{"compound": "Ru-doped Σ5 (001) twist grain boundary of fcc Cu", "system": "substitutional solute on the Cu site, 1.56 atoms nm⁻²", "method": "r2SCAN + Landauer transport", "remark": "this method missed its lab check on pure metals' clean boundaries; what a magnetic solute adds depends strongly on the functional; the functionals differ on the solute's moment; may not be converged", "solute-induced increase in specific grain boundary resistance [fΩ m²]": 0.145, "ASR (area-specific resistance) [fΩ m²]": 0.303, "mean electron reflection probability [%]": 25.1, "Landauer G/A [×10¹⁵ S/m²]": 0.8294}
{"compound": "HfO2 in the tetragonal P42/nmc structure with Mg replacing 6.25% of the cations, charge-balanced by vacancies on 3.12% of the O sites", "system": "coherent with the (111) plane of the polar phase at 0% biaxial strain, in its own most stable orientation, one SQS supercell (Hf30Mg2O62)", "method": "PBEsol", "remark": "the same calculation in r2SCAN+rVV10 missed its lab check; the tetragonal cell is distorted, and is tetragonal only on average", "⟨ε^S⟩, static relative permittivity": 39.1, "clamped out-of-plane static dielectric constant, with the fourfold axis tilted about 55° from the normal": 40.3, "lowest principal low-frequency permittivity at constant strain, electronic plus ionic": 20.3, "intermediate principal value of the clamped static dielectric tensor": 35.4, "largest eigenvalue of the static dielectric tensor at fixed strain": 61.5}
{"compound": "monoclinic ZrO2", "system": "vacant O site next to a substitutional N impurity at the O site (VO–NO), charge 0, spin 1/2, on the O site with 4 Zr at a mean 2.21 Å and the O site with 3 Zr at a mean 2.09 Å, about C1 symmetry, nucleus: Zr with 7 O at 2.06 to 2.28 Å, 3.39 Å from the atom with the most spin", "method": "DD-PBE0 on HSE06 geometries", "remark": "hardly checked against measurements for such a metal; the orbital term is left out, and may be large; the isotropic part lacks core polarization", "axial hyperfine parameter b of ⁹¹Zr (defined by A∥ = a + 2b) [MHz]": -0.44}
{"compound": "4H-SiC", "system": "interstitial He atom (He_i), in the lowest-lying minimum on its diffusion path", "method": "HSE06", "remark": "a rival form or path lies close; not checked against measurements", "defect relaxation volume for q = 0 [Å³]": 3.4}
{"compound": "adlayer of atomic Si on Si/Ti-terminated C54-TiSi2(131) (axes a < b < c)", "system": "lateral cell area: 1.11 nm²", "method": "r2SCAN+rVV10//rev-vdW-DF2", "remark": "not checked against measurements", "integral formation energy per adsorbate at 0.9 nm⁻², SiH4(g)/H2(g) references [eV]": -0.80, "integral formation energy per adsorbate at 2.7 nm⁻², SiH4(g)/H2(g) references [eV]": -0.74, "integral formation energy per adsorbate at 8.1 nm⁻², SiH4(g)/H2(g) references [eV]": -0.31, "integral formation energy per adsorbate at 10.9 nm⁻², SiH4(g)/H2(g) references [eV]": -0.31, "integral formation energy per adsorbate at 13.6 nm⁻², SiH4(g)/H2(g) references [eV]": -0.29, "integral formation energy per adsorbate at 16.3 nm⁻², SiH4(g)/H2(g) references [eV]": -0.16}
{"compound": "NaCl", "space_group": "Fm-3m", "system": "cleavage on the (210) plane, cut between atomic planes 1.25 Å apart, with Na and Cl outermost on both sides", "method": "r2SCAN", "rigid decohesion energy at an opening of 0.15 Å [J m-2]": 0.020, "rigid decohesion energy at an opening of 0.3 Å [J m-2]": 0.065, "rigid decohesion energy at an opening of 0.45 Å [J m-2]": 0.123, "rigid decohesion energy at an opening of 0.56 Å [J m-2]": 0.168, "rigid decohesion energy at an opening of 0.6 Å [J m-2]": 0.185, "rigid decohesion energy at an opening of 0.8 Å [J m-2]": 0.268}
{"compound": "Cp ligand loss from Al(N(CH3)2)2(Cp)* to give Al(N(CH3)2)2* and adsorbed Cp on the Al/Co-terminated (110) surface of CoAl", "method": "optB88-vdW//rev-vdW-DF2", "remark": "the same calculation in rev-vdW-DF2 missed its lab check; the program warned about an electronic state", "forward activation barrier from the adsorbed reactant [eV]": 0.45}
{"compound": "amorphous SiO2 film surface with an areal OH density of 4.1/nm²", "system": "HfCl4 adsorbed on a full inhibitor layer of butylphosphonic acid (bound by BuPO3H2 + OH* → PC4H10O3* + H2O; 3.4 per nm²), in-plane cell area 1.45 nm², pressure of the gas 10 Pa", "method": "transition-state theory on rev-vdW-DF2//r2SCAN+rVV10", "remark": "not checked against measurements; one patch of a glass that a learned potential made; the slab has a lower form; with estimated vibrations", "log₁₀ of the equilibrium fractional surface coverage of the undissociated molecule at 250 °C, reactions excluded": 0.0}
{"compound": "the gas-phase addition MoO2Cl2 + Si2H6 → MoO(SiH3O)(SiH3)Cl2", "method": "transition-state theory with Eckart tunneling on PW6B95-D3(BJ)//ωB97X-D3(BJ)", "remark": "not checked against measurements; may be far slower at low pressure", "log₁₀[k_∞(100 °C)/(cm³ molec⁻¹ s⁻¹)]": -31.2, "log₁₀[k_∞(200 °C)/(cm³ molec⁻¹ s⁻¹)]": -27.8, "log₁₀[k_∞(300 °C)/(cm³ molec⁻¹ s⁻¹)]": -25.5, "log₁₀[k_∞(400 °C)/(cm³ molec⁻¹ s⁻¹)]": -23.9}
{"compound": "non-crystalline In-Zn oxide of metal composition In:Zn = 1:5", "system": "In atom (bonded to 5 O; 2.68 Å from the defect) at interstitial H (charge -1; as H on metal; nearest metals Zn at 1.7 Å, Zn at 1.7 Å, In at 2.7 Å, In at 3.0 Å and Zn at 3.0 Å)", "method": "LAK on r2SCAN geometries", "remark": "such values missed their lab check, which had only other elements; a learned potential made the glass; usually not the lowest form at this charge", "¹¹⁵In quadrupolar coupling constant C_Q [MHz]": 292}
{"compound": "gas-phase dissociative ionization e⁻ + SnMeBr → SnBr⁺ + CH3 + 2 e⁻", "method": "ωB97M-V//ωB97X-D3(BJ)", "remark": "not checked against measurements", "thermochemical threshold at 0 K [eV]": 9.44}
{"compound": "the reaction Mo(NH2)(CO)3* → Mo(CO)3* + NH2* on Mo/N-terminated β-Mo2N(001)", "method": "rev-vdW-DF2", "remark": "this method missed its lab check", "forward activation barrier from the adsorbed reactant [eV]": 0.76}
{"compound": "CH2CH(CH)O adsorbate on Mo(321)", "method": "rev-vdW-DF2", "remark": "this method missed its lab check", "ΔE_form with CH4, H2O and H2 gases as the energy reference [eV]": 1.40}
{"compound": "hexagonal La2O3", "space_group": "P-3m1, #164", "system": "substitutional Al impurity at the La site (AlLa), spin-polarized, total moment 1 μB at charge state +1 and 0 μB at charge state 0", "method": "HSE06", "remark": "from an extrapolated curve; such values missed their lab check", "lattice relaxation energy in charge state +1, starting from the relaxed structure of charge state 0 [eV]": 1.00, "HR factor, q = +1, starting at the q = 0 geometry": 37}
{"compound": "wurtzite AlN", "space_group": "P63mc, #186", "system": "substitutional Ge impurity at the Al site (GeAl), net charge 0, electron spin 1/2, roughly Cs local symmetry", "method": "PBEsol on HSE06 geometries", "remark": "this charge is never the stable one", "total aluminum spin population [electrons]": 0.21, "total germanium spin population [electrons]": 0.23, "total nitrogen spin population [electrons]": 0.56}
{"compound": "(100)-oriented Si0.5Ge0.5 in the 2×1 dimer reconstruction with one chemisorbed H at every dimer atom", "system": "C atom (in C6H18N3Sn; bonded to 3 H and N; one of 6 alike) of reacted Sn(NMe2)4 (split into C6H18N3Sn (on Ge) and C2H6N (on Si)), θ = 0.82 nm⁻²", "method": "HSE06 ΔSCF on r2SCAN+rVV10 geometries", "remark": "not checked against measurements; one random arrangement of the alloy; other products may be lower", "C 1s core-level shift (CLS) referenced to C with 3 H and one N as bonded neighbors in the isolated Sn(NMe2)4 molecule [eV]": -1.16}
{"compound": "Br atom loss from gaseous AsClBr to form AsCl", "method": "B2GP-PLYP-D3(BJ)//ωB97X-D3(BJ)", "remark": "not checked against measurements", "0 K bond dissociation energy [eV]": 2.58}
{"compound": "bare TiN(100)", "system": "reaction RuCp2 → C10H9Ru* + H* (by C-H scission, on the surface's metal atoms; RuCp2 = bis(cyclopentadienyl)ruthenium) at a full inhibitor layer of 3-hexyne (bound by hexyne → C6H9* + ½ H2; 2.8 per nm²), 1.78 nm² cell, gas at 10 Pa", "method": "transition-state theory on optB88-vdW//r2SCAN+rVV10", "remark": "not checked against measurements; a higher saddle may lie on the way; an unconfirmed saddle; its electronic state is in doubt; with estimated vibrations", "E_a(from adsorbed state, 250 °C) in the Arrhenius rate law [eV]": 2.81, "decadic logarithm of the rate coefficient in s⁻¹ for reaction out of the adsorbed state at 250 °C": -14.3}
{"compound": "Ir interstitial in a-Ta50Si20N30", "system": "relaxed from the largest voids, site-averaged", "method": "RPBE on r2SCAN geometries", "remark": "not checked against measurements; a learned potential made the glass; the glass settled further at some sites", "formation energy with μ_Ir = E(bulk Ir) [eV]": -0.50}
{"compound": "HfZrO4", "space_group": "Pc, #7", "system": "vacant O site next to a substitutional C impurity at the O site (VO–CO), polar orthorhombic phase, Hf and Zr in alternate (001) planes, charge +1, spin 1/2, on the O site with 2 Hf and 2 Zr at a mean 2.19 Å and the O site with 2 Hf and 2 Zr at a mean 2.19 Å, about C1 symmetry, nucleus: O with 2 Hf at 2.04 to 2.13 Å and 1 Zr at 2.14 Å, 2.84 Å from the atom with the most spin", "method": "PBEsol on HSE06 geometries", "remark": "this charge is never the stable one", "isotropic hyperfine interaction with the oxygen-17 nucleus [MHz]": -6.00, "electron–nuclear dipolar coupling constant T for ¹⁷O (A∥ = A_iso + 2T) [MHz]": -6.44, "e²qQ/h for ¹⁷O [MHz]": 1.11, "Voronoi spin population of the atom [electrons]": 0.045}
{"compound": "gas-phase silylation MoHCp(CO)3 + SiH4 → Mo(SiH3)Cp(CO)3 + H2", "method": "ωB97M-V//ωB97X-D3(BJ)", "remark": "not checked against measurements", "ΔH of reaction at 298 K [kJ mol⁻¹]": -25.5, "reaction Gibbs free energy (T = 100 °C, p = 1 bar) [kJ mol⁻¹]": -13.3, "reaction Gibbs free energy (T = 200 °C, p = 1 bar) [kJ mol⁻¹]": -10.4, "reaction Gibbs free energy (T = 300 °C, p = 1 bar) [kJ mol⁻¹]": -7.9, "reaction Gibbs free energy (T = 400 °C, p = 1 bar) [kJ mol⁻¹]": -5.6}
{"compound": "HfSiO4", "space_group": "I41/amd, #141", "system": "substitutional Mo impurity at the Hf site (MoHf)", "method": "r2SCAN with HSE06 band edges", "no-phonon line energy for electron trapping by the defect in charge state +1 [eV]": 4.14, "relaxation energy for electron capture in charge state +1 [eV]": 1.44, "mean phonon energy ħω for electron capture at q = +1 [meV]": 62, "lower bound on the electron–phonon coupling strength (Huang–Rhys S) for electron capture at defect charge +1": 23.1, "classical nonradiative multiphonon (NMP) barrier for electron capture in charge state +1 [eV]": 1.27, "PL FWHM (300 K, electron capture, initial charge +1) [eV]": 0.77}
{"compound": "gaseous FNO", "system": "name: nitrosyl fluoride", "method": "ωB97M-V//ωB97X-D3(BJ)", "remark": "not checked against measurements", "vertical ionization energy [eV]": 13.02, "adiabatic ionisation energy (cation relaxes to weakly associated fragments) [eV]": 11.86, "electron affinity (vertical) [eV]": 0.31, "adiabatic electron affinity (anion strongly elongated) [eV]": 1.23, "VDE (anion optimizes to a highly stretched structure) [eV]": 2.36}
{"compound": "CoSi (100)", "space_group": "P213, #198", "system": "outer planes as cut: Si/Co/Co/Si at depths of 0.0/0.1/1.3/1.4 Å", "method": "optB88-vdW//rev-vdW-DF2", "remark": "not checked against measurements", "surface energy per unit area [J m-2]": 2.52}